First-principles data

Q: What does r2SCAN molecular dynamics give for the recoil ejection of N from the surface of N/Cu(110) at a coverage of 16.7 atoms/nm² (single recoil event of 6.146 eV, N knocked outward at 0° to the surface normal, starting 0.05 Å below the highest atom, 4 N-Cu bonds to the substrate, 0.72 nm² supercell at 0 K)?
A: The maximum restoring force F_max on N is 3.43 eV/Å, the N height change z − z_0 at the peak restoring force is 1.24 Å, the polar ejection angle θ as the N clears the surface is 2 deg, the parallel kinetic energy E_∥ of N on clearing the surface is 0.00 eV, the kinetic energy E_k of the slab as the nitrogen atom comes free of the surface is 0.40 eV and the maximum displacement magnitude among slab atoms when the N recoil has just cleared the surface is 0.32 Å.